DFT results

compound & case & functional & remark & quadrupole coupling C_Q of ¹⁷O [MHz] \\
\hline
low-density amorphous structure of InGaZnO₄ at 5.53 grams per cubic centimetre & O atom (bonded to 4 In; 3.16 Å from the defect) at an O vacancy holding two H (charge 0; as two H on metals; the missing O was bonded to 2 In and 2 Zn; nearest metals In at 2.0 Å, Zn at 2.2 Å, In at 2.3 Å, Zn at 2.5 Å and Zn at 3.5 Å) & HSE06 on r2SCAN geometries & such values missed their lab check; a learned potential made the glass; the sign means little, as η is near 1 & -1.61 \\